r²SCAN run on GePtS3Se (C2/m) finished: lowest zone-centre optic mode frequency (negative when imaginary) = 89.00 cm-1, mean phonon thermal conductivity κ_ph at a temperature of 300 K = 12.49 W/(m K), average κ_L at 300 K (isotopically pure) = 12.77 W/(m K)
PBEsol run on orthorhombic Mo3Ta (Immm, #71), +4.5% shear strain between [010] and [001] finished: lowest zone-centre optic mode frequency (negative when imaginary) = 164.8 cm-1
r²SCAN run on monoclinic Pb2Au2LiNaTe4 (P2, #3) finished: lowest zone-centre optic mode frequency (negative when imaginary) = 20.21 cm-1
r²SCAN run on Rh2O3(II)-type gallium sesquioxide, +0.5% biaxial strain in the (010) plane finished: lowest zone-centre optic mode frequency (negative when imaginary) = 138.3 cm-1
r²SCAN run on tetragonal PdHf4 (I4/mmm, #139) finished: lowest zone-centre optic mode frequency (negative when imaginary) = 60.27 cm-1
EAM (force field) run on Cu2Pt3 (P-3m1) finished: lowest zone-centre optic mode frequency (negative when imaginary) = 75.40 cm-1
r²SCAN+D3(BJ) run on hexagonal WZrS4 (P-6m2, #187) finished: lowest zone-centre optic mode frequency (negative when imaginary) = 28.40 cm-1
r²SCAN run on MnZnSi (I4/mmm) finished: lowest zone-centre optic mode frequency (negative when imaginary) = 80.28 cm-1